Calculated properties

| Formula | Case | Functional | Remark | Zn–C bond length [Å] | Minimum Zn–Mo bond distance to the substrate [Å] | Longest Zn–Mo bond length to the surface [Å] | Height relative to the topmost heavy atom of the surface before adsorption [Å] |
|---|---|---|---|---|---|---|---|
| adsorbate-free Mo (110) facet | Zn atom (in CH3Zn; bonded to C, and to 3 Mo of the surface) of reacted ZnMe2 (split into CH3Zn (on Mo) and CH3 (on Mo)), adsorption density 0.89 nm⁻² | r2SCAN+rVV10 | other products may be lower | 1.95 | 2.72 | 2.89 | 2.2 |